Task: estimate the HSE06 hybrid DFT result for a chlorine–nitrogen defect pair (Cl(O)–N(O)) in monoclinic ZrO2 (charge +1, spin 1/2, on the O site with 3 Zr at a mean 2.09 Å and the O site with 3 Zr at a mean 2.09 Å, about C1 symmetry, nucleus: Zr with 5 O at 2.04 to 2.24 Å, 1 N at 2.16 Å and 1 Cl at 2.63 Å, 2.16 Å from the atom with the most spin) (remark: this charge is never the stable one; the isotropic part is numerically unsure by about 3 MHz; the isotropic part lacks core polarization).
Answer: ⁹¹Zr isotropic hyperfine coupling constant 13.9 MHz